Calculated properties

amorphous InGaZnO4 generated with a cooling rate of 3 K/ps, O atom (bonded to 2 In, 1 Ga and 1 Zn at 1.91 to 2.20 Å), pristine, quenched model 1 by r2SCAN with semicore states (remark: such values missed their lab check; a learned potential made the glass) -> quadrupole coupling C_Q of ¹⁷O 3.79 MHz